First-principles data

According to HSE06, F_O-Ti_Ga in beta-Ga2O3 (space group C2/m, monoclinic) (charge +1, spin 1/2, on the O site with 3 Ga at a mean 1.91 Å and the Ga site with 6 O at a mean 2.00 Å, about C1 symmetry, nucleus: Ga with 6 O at 1.93 to 2.09 Å, 3.03 Å from the atom with the most spin) (remark: the isotropic part lacks core polarization) has a principal ⁶⁹Ga hyperfine value (smallest in size) of 129 MHz, a principal ⁶⁹Ga hyperfine value (middle in size) of 130 MHz and a principal ⁶⁹Ga hyperfine value (largest in size) of 134 MHz.